First-principles data

PET-MAD, by classical dynamics run on Li3ZnGaS4 (Pc), element: Li, temperature: 600, vacancies: 2 finished: log10 of Li's tracer diffusion coefficient (or its upper limit) at 600 K with 2% of its sites empty, in dynamics under a universal potential = -5.52 cm²/s, log10 of Li's ionic conductivity (or its upper limit) at 600 K with 2% of its sites empty, in dynamics under a universal potential = -0.50 S/cm, activation energy of Li's diffusion with 2% of its sites empty, in dynamics under a universal potential = 0.29 eV
PET-MAD, by classical dynamics run on Li6(SO4)2S (C2), element: Li, temperature: 600, vacancies: 2 finished: log10 of Li's tracer diffusion coefficient (or its upper limit) at 600 K with 2% of its sites empty, in dynamics under a universal potential = -5.62 cm²/s, log10 of Li's ionic conductivity (or its upper limit) at 600 K with 2% of its sites empty, in dynamics under a universal potential = -0.50 S/cm, activation energy of Li's diffusion with 2% of its sites empty, in dynamics under a universal potential = 0.49 eV